First-principles data

1. bare α-Al2O3(0001), surface Al atom (bonded to 3 O, and to Cl of the adsorbate; 0.4 Å above the adsorbate-free surface's top heavy atom; one of 3 alike) beside intact adsorbed GaCl3, coverage 0.73 per nm²: r2SCAN ΔSCF on r2SCAN+rVV10 geometries (remark: its lab check passed, but had no case like this) Al 2p3/2 CLS relative to the substrate component 0.42 eV, initial-state contribution to the Al 2p3/2 core-level shift relative to the substrate peak 0.15 eV, final-state component of the Al 2p3/2 CLS (referenced to the substrate line) 0.27 eV
2. clean AlN(10-10), surface Al atom (bonded to 3 N, and to O of the adsorbate; level with the adsorbate-free surface's top heavy atom; Al-N 1.79 to 1.87 Å, Al-adsorbate O 2.02 Å; one of 2 alike) beside reacted dicobalt hexacarbonyl tert-butylacetylene (rearranged), adsorption density 0.59 nm⁻²: HSE06 ΔSCF on r2SCAN+rVV10 geometries (remark: its lab check passed, but had no case like this; other products may be lower) Al 2p3/2 CLS relative to the substrate component 0.80 eV